We ran rev-vdW-DF2//r2SCAN+rVV10 on the etch step *Al + *OH + HF(g) → *Al-F + H2O(g) (HF turning OH into H2O) on OH-terminated a-Al2O3, 7.2 OH/nm² (periodic surface cell, 1.11 nm² in area) (remark: not checked against measurements; a barrierless path may exist; one patch of a glass that a learned potential made; other bonds change too; the surface is metastable, as it has a lower form) and found that its activation barrier (from the adsorbed state) is 0.32 eV, its transition-state energy (relative to the separated reactants) is -0.58 eV and its reverse barrier (from the adsorbed products) is 0.03 eV.
We ran RPBE//rev-vdW-DF2 on the decomposition of WOF4* to WOF3* + F* over silicon-terminated tetragonal WSi2(112) with preadsorbed hydrogen (7.2 atoms/nm²) (slab area 1.24 × 10⁻¹⁴ cm² per cell) (remark: the barrier may be too high, as the path starts above the reactants' lowest state; the layer rearranges into a higher form than its reference, and a lower one may exist; any barrier to entering the layer is left out) and found that its energy of the transition state relative to the gas-phase reactant is 0.97 eV.
We ran r2SCAN-D4/SMD//B3LYP-D4 on the aqueous cleavage of the Ge-Si bond of GeH3-SiH3 (a cluster model of SiGe) by HF with H3O⁺ (3 further explicit waters, etchant at 1 mol/L, its parts already together, direct path with no adduct) (remark: this method missed its lab check) and found that its Gibbs energy of the reactant complex relative to the separated reactants (25 °C) is 31.8 kJ/mol, its Gibbs energy of the transition state relative to the separated reactants (Ge-F forms, Ge-Si breaks and 3 H transfers, 25 °C) is 182.5 kJ/mol and its Gibbs energy of the product complex relative to the separated reactants (25 °C) is 16.5 kJ/mol.
We ran HSE06 on r2SCAN geometries on an In atom (bonded to 5 O; 2.95 Å from the defect) at an O vacancy with one H 2.3 Å away (charge -1; as H on metal; the missing O was bonded to 1 In and 3 Zn; the metals nearest to the vacant site are In at 1.9 Å, Zn at 2.0 Å, Zn at 2.2 Å, Zn at 2.2 Å and In at 3.0 Å) in non-crystalline In-Zn oxide of metal composition In:Zn = 1:1 (remark: such values missed their lab check, which had only other elements; a learned potential made the glass; it may ionize in a larger cell; metals trap two of the electrons, and in HSE06 such forms are almost never as stable as charge +1) and found that its quadrupole coupling C_Q of ¹¹⁵In is 287 MHz.
We ran r2SCAN-D4/SMD//B3LYP-D4 on acid hydrolysis of the Si–N bond in the SiCN cluster model SiF3-NHSi(CH3)3 by aqueous H3O⁺ (1 M etchant, 3 more waters treated explicitly, associative channel) (remark: this method missed its lab check; in ωB97M-V/SMD it lies below a neighboring minimum, so is no barrier from that side; probably too high, as the hydronium must stay beside the bond) and found that its Gibbs energy of the first transition state relative to the separated reactants (Si-O forms, 25 °C) is 46.6 kJ/mol and its Gibbs energy of the second transition state relative to the separated reactants (H transfer, 25 °C) is 41.0 kJ/mol.
When a gain peak (mostly the Si-O stretch of O bonded to Hf and Si) in the infrared difference spectrum (after less before, reacting groups only, field normal to the surface, 20 cm-1 line width) of the step (O)2Hf(NEtMe)2* + H2O → (O)2Hf(NEtMe)(OH)* + HNEtMe (earlier: Hf(NEtMe)4 binds at O-H and loses NEtMe as HNEtMe, then the grafted group loses NEtMe as HNEtMe to another O-H) on amorphous SiO2 surface model (OH coverage = 4.1 nm⁻²) (computational cell 1.5 nm² in area) is calculated with r2SCAN+rVV10 (remark: not checked against measurements; one small patch, and a learned potential made the glass; the product may have lower forms), the infrared intensity gained (per cell, as that of one line of the same height) is 63 km/mol.
We ran rev-vdW-DF2//r2SCAN+rVV10 on the reaction Al* + PEt3(g) → Al(PEt3)* at the added Al atom (originally bonded to 5 F) on α-AlF3(01-12) decorated with a single added AlF3 unit (periodic surface cell, 1.92 nm² in area) (remark: not checked against measurements; a state may be metastable) and found that its reaction energy of the ligand's uptake is -1.09 eV.
When the reaction Pt(MeCp)(CH3)3(g) + 10 H2(g) → Pt(s) + 9 CH4(g) is calculated with rev-vdW-DF2 (remark: this method missed its lab check, putting depositions too far uphill), the electronic reaction energy is -9.78 eV, the reaction free energy with each gas at 1 bar (200 °C) is -7.46 eV, the reaction free energy with each gas at 1 bar (300 °C) is -7.27 eV and the reaction free energy with each gas at 1 bar (400 °C) is -7.05 eV.
When Si-O hydrolysis of SiF3-OSn(OH)3(aq) by H2O (Sn silicate cluster) (microsolvated by 3 additional waters, in pure water, associative channel) is calculated with r2SCAN-D4/SMD//B3LYP-D4 (remark: this method missed its lab check; in ωB97M-V/SMD it lies below a neighboring minimum, so is no barrier from that side; includes the metal's uptake of water; the metal may hold too few waters; forms with a further bridge, which can be much lower, were left out), the Gibbs energy of the second transition state relative to the separated reactants (H transfer, 25 °C) is -40.8 kJ/mol.
We ran r2SCAN on Sc solute at the Σ17 (530)[001] symmetrical tilt GB in bcc Mo (solute on the Mo site 0.5 Å away from the interface plane, boundary area of 0.87 nm² per solute atom) (remark: this method missed its lab check) and found that its segregation energy from a substitutional site in bulk Mo (negative if bound) is 0.29 eV.
When the reaction Al(Me-amd)(CH3)* → Al(Me-amd)* + CH3* on Al-terminated Ni2Al3(10-11) (Me-amd: N,N'-dimethylacetamidinate) is calculated with rev-vdW-DF2 (remark: the saddle has no imaginary mode on a rigid slab), the Al-C distance in the transition state (breaking bond) is 3.09 Å, the net Bader charge on the adsorbate in the transition state is -2.60 e and the zero-point correction to the forward barrier is -0.03 eV.
When the gas-phase protolysis MoH2Cp2 + (CH3)2NNH2 → MoH(CH3N(CH3)NH)Cp2 + H2 is calculated with transition-state theory with Eckart tunneling on ωB97M-V//ωB97X-D3(BJ) (remark: this method missed its lab check on rates), the log10 of the rate constant in cm³ molecule⁻¹ s⁻¹ (100 °C, high-pressure limit) is -52.0, the log10 of the rate constant in cm³ molecule⁻¹ s⁻¹ (200 °C, high-pressure limit) is -44.3, the log10 of the rate constant in cm³ molecule⁻¹ s⁻¹ (300 °C, high-pressure limit) is -39.2 and the log10 of the rate constant in cm³ molecule⁻¹ s⁻¹ (400 °C, high-pressure limit) is -35.6.
When the reaction of TiCl4 with CH3SH to form Ti(CH3S)Cl3 and HCl in the gas phase is calculated with ωB97M-V//ωB97X-D3(BJ) (remark: this method missed its lab check on activation energies), the activation enthalpy at 298 K (from separated reactants, singlet path) is 77.8 kJ/mol.
We ran DD-PBE0 on HSE06 geometries on Li at the Ga position complexed with Si at the Ga position (Li_Ga–Si_Ga) in monoclinic Ga2O3 (charge +1, spin 1, on the Ga site with 4 O at a mean 1.84 Å and the Ga site with 4 O at a mean 1.84 Å, about C1 symmetry, nucleus: Ga with 6 O at 1.93 to 2.07 Å, 2.03 Å from the atom with the most spin) (remark: the isotropic part lacks core polarization) and found that its isotropic ⁶⁹Ga hyperfine coupling a is -31.1 MHz and its axial ⁶⁹Ga hyperfine coupling b (A∥ = a + 2b) is -0.41 MHz.
We ran LC-ωPBE-D3(BJ)/SMD//B3LYP-D4 on the aqueous cleavage of the Si-Si bond of SiH(OH)-SiH2 in the ring SiH(OH)(SiH2)5 (a cluster model of amorphous silicon) by water (3 further explicit waters, in pure water, direct path with no adduct) (remark: this method missed its lab check) and found that its Gibbs energy of the reactant complex relative to the separated reactants (25 °C) is 11.2 kJ/mol, its Gibbs energy of the first transition state relative to the separated reactants (Si-O forms, Si-Si breaks and H transfer, 25 °C) is 106.7 kJ/mol, its Gibbs energy of the intermediate relative to the separated reactants (with the bond broken and a new group on the center, 25 °C) is 92.9 kJ/mol, its Gibbs energy of the second transition state relative to the separated reactants (2 H transfers, 25 °C) is 90.3 kJ/mol and its Gibbs energy of the product complex relative to the separated reactants (25 °C) is -64.7 kJ/mol.
When an O atom (bonded to 3 In and 1 Ga at 1.91 to 2.27 Å) in non-crystalline In-Ga oxide of metal composition In:Ga = 2:1 (undefected host, quenched structure no. 5) is calculated with LAK on r2SCAN geometries (remark: such values missed their lab check; a learned potential made the glass), the quadrupole coupling C_Q of ¹⁷O is -1.68 MHz.
We ran r2SCAN+rVV10 on cation-substituted wurtzite AlN with 12.5 Mg and 12.5 Hf atoms per 100 cation sites and all dopants in every other cation layer perpendicular to the c axis (lowest unconstrained ferroelectric switching pathway identified for 48 f.u., Al36Mg6Hf6N48 supercell, zero external stress) (remark: not checked against measurements) and found that its switching barrier is 76.3 meV per formula unit.
We ran r2SCAN+rVV10 on sphalerite-structure GaN:(Zn,Ge) with 25 at.% Zn and 25 at.% Ge relative to all cations (zero pressure, one Ga24Zn12Ge12N48 SQS) and found that its effective coordination number of N is 3.8 and its mean bond length of N is 1.934 Å.
When Mg on In's site next to Mg on In's site in bixbyite In2O3 in Ia-3 (charge -1, spin 1/2, on the In site with 6 O at a mean 2.18 Å and the In site with 6 O at a mean 2.19 Å, about C1 symmetry, nucleus: O with 2 Mg at 2.10 to 2.26 Å and 1 In at 2.27 Å, with the most spin) is calculated with HSE06 (remark: this charge is never the stable one), the net p spin on the atom (in its PAW sphere) is 0.654 electrons.
When Ge at the Zr position complexed with Nb at the Zr position (Ge_Zr–Nb_Zr) in monoclinic ZrO2 in P2_1/c, #14 (charge -2, spin 1/2, about C1 symmetry, nucleus: Nb with 7 O at 2.00 to 2.28 Å, part of the defect and with the most spin) is calculated with HSE06, the net spin on the atom (in its Voronoi cell) is 0.759 electrons, the net s spin on the atom (in its PAW sphere) is 0.005 electrons, the net p spin on the atom (in its PAW sphere) is 0.007 electrons and the net d spin on the atom (in its PAW sphere) is 0.742 electrons.
We ran PW6B95-D3(BJ)//ωB97X-D3(BJ) on the gas-phase OA reaction Ir(hfac)(CO) + CH3OH ⟶ IrH(CH3O)(hfac)(CO) (hfac: hexafluoroacetylacetonate) (remark: the same calculation in ωB97M-V missed its lab check on transition metals' reaction enthalpies) and found that its reaction enthalpy at 298 K is -116.5 kJ/mol.
We ran scalar-relativistic LDA on a free pair of neutral lanthanum and lead atoms (b = 0 trajectory on the lowest electronic state found, as a function of relative translational energy) (remark: not checked against measurements; lacks spin-orbit coupling, which matters here) and found that its distance of closest approach (at 1 eV) is 2.167 Å, its distance of closest approach (at 3 eV) is 2.075 Å, its distance of closest approach (at 10 eV) is 1.886 Å, its distance of closest approach (at 30 eV) is 1.639 Å and its distance of closest approach (at 100 eV) is 1.323 Å.
When the reaction Si2H6(g) → SiH3* + SiH3* (dissociative adsorption; SiH3 goes to the In atom and SiH3 to the P atom) at two bonded surface atoms (bare In and bare P) on (111)A-oriented InP with a clean 2×2 surface (slab model with a 1.80 nm² lateral cell) is calculated with rev-vdW-DF2//r2SCAN+rVV10 (remark: r2SCAN+rVV10 missed its lab check on barriers), the activation barrier (from the adsorbed state) is 1.34 eV, the transition-state energy (relative to the separated reactants) is 1.00 eV, the reverse barrier is 1.36 eV and the overall barrier (largest rise from any state to a later one) is 1.34 eV.
We ran r2SCAN on interstitial H near the interface of nitrided SiO2 on Si0.75Ge0.25(110) strained to Si (5.1 Å deep in the amorphous SiO2 measured from interface #2, number of bonds: 1 to O for charge +1 e, 1 to Si for charge -1 e) (remark: one site in one model; shallow levels aren't counted; its depth differs with its charge) and found that its stable charge with the Fermi level at the VBM of Si0.75Ge0.25 is 1 e and its stable charge with the Fermi level at the CBM of Si0.75Ge0.25 is -1 e.
We ran PBE0-D4//rev-vdW-DF2 on the sublimation 1/2 Ta2(C3H9NSi)2(NMe2)6(s) → TaC9H27N4Si(g) (C3H9NSi has SMILES C[Si](C)(C)[N-2]) (molecular solid, space group: P-1, formula units per primitive cell: 6) (remark: the same calculation in rev-vdW-DF2 missed its lab check on differences between like compounds) and found that its static sublimation energy (no vibrations) is 117.3 kJ/mol and its sublimation enthalpy at 298 K (estimated as the static energy minus 2RT) is 112.3 kJ/mol.
When F replacing O in the Ti3AlC(001)/m-HfO2(001)/Ti3AlC(001) MIM stack (3-fold Hf-coordinated site in m-HfO2, 5.4 Å from the electrode's outermost plane at interface 1, 7.5×10¹³ cm⁻²) is calculated with r2SCAN (remark: one site in one model), the number of Bader electrons that the electrode gains from the defect is 0.55, the Bader charge of the F atom is -0.81 e and the length of the F atom's shortest bond, to Hf is 2.180 Å.
We ran optB88-vdW//rev-vdW-DF2 on the reaction N2H4* → NH2NH* + H* on Rh(111) precovered with 1.3 hfac per nm² (1.57 nm² cell, hfac: hexafluoroacetylacetonate) (remark: not checked against measurements) and found that its reaction energy (each species adsorbed separately) is -0.05 eV.
We ran r2SCAN on r2SCAN+rVV10 geometries on a C atom (bonded to H, 2 C and Pt) of intact adsorbed Pt(MeCp)Me3 on (2×2)-O/Ru(0001) (0.25 ML, hcp hollow) (coverage 0.99 × 10¹⁴ cm⁻²) (remark: partly dissociated, with a bond stretched by over 18%) and found that its Bader charge of C (ground state) is -0.06 e, its Bader charge of C (with the core hole, counting its charge) is -1.09 e and its adsorbate's gain of Bader electrons with the core hole (which overstates the charge transfer) is 0.90.
When In_i in amorphous Ti47N33O20 (relaxed from the largest voids, site-averaged) is calculated with PBEsol on r2SCAN geometries (remark: not checked against measurements; a learned potential made the glass; the glass settled further at some sites), the solution energy (against bulk In) is 1.21 eV.
When a nitrogen dangling bond with two Si neighbours and one Al neighbour plus an added H atom, near the interface of Si3N4 grown on the polar faces of Al0.25Ga0.75N (d = 1.1 Å into a-Si3N4 from the metal-polar (0001) Al0.25Ga0.75N interface (#1)) is calculated with r2SCAN (remark: one site in one model; the carrier is trapped on other atoms nearby; a lower structure may be missing; not checked against measurements), the binding energy (positive if bound) relative to interstitial H 5.7 Å into the amorphous Si3N4 (Fermi level at the VBM of Al0.25Ga0.75N) is 0.30 eV.
We ran harmonic transition-state theory on RPBE//rev-vdW-DF2 on the reaction NiCp(NO)* → Ni(NO)* + (Cp)* on Ni/Si-terminated NiSi(010) (axes b < a < c) (remark: no saddle, and the path may rise further) and found that its log10 of the forward rate constant in s⁻¹ (200 °C) is 3.3, its log10 of the forward rate constant in s⁻¹ (300 °C) is 5.0, its log10 of the forward rate constant in s⁻¹ (400 °C) is 6.2, its log10 of the backward rate constant in s⁻¹ (300 °C, per site at unit coverages) is 4.9 and its log10 of the reaction probability per collision from the gas (300 °C) is -1.2.
We ran LDA on r2SCAN+rVV10 geometries on a free-standing α-Al2O3(0001) thin film (corundum, R-3c, 7 cation layers) (clean 2×2 slab cell, 1 Sc replacing Al per 78 Å² cell, dopants one cation layer below the surface, indices w.r.t. the 4.8 × 4.8 × 13.0 Å cell) (remark: the same calculation in r2SCAN+rVV10 missed its lab check) and found that its segregation energy from the film's middle (negative if favorable) is -0.055 eV per Sc.